{"formula": "monoclinic Sc2SbAsS6", "sg": "Pm", "xc": "DFT-LDA", "remark": "doubtful: it includes the strain energy of another functional's geometry", "mixing enthalpy with respect to P21/m ScSbS3 and P21/m ScAsS3 [meV atom⁻¹]": 6.226}